formula; method; total energy with respect to the NaCl-type structure [meV per atom]
B4 magnesium selenide; PBE; -20.48